Task: estimate the HISS result for W_Ga with added F near the a-HfO2/a-InGaZnO4 interface (2.8 Å into the amorphous InGaZnO4 from interface 1) (remark: one site in one model; a lower state of another sort isn't counted; its depth differs with its charge; not checked against measurements).
Answer: dissociation energy for release of a free F atom, E_F = E_VBM of a-InGaZnO4 1.11 eV and binding energy with respect to atomic F (positive = exothermic binding) at E_F = E_V + E_g/2 of amorphous InGaZnO4 2.89 eV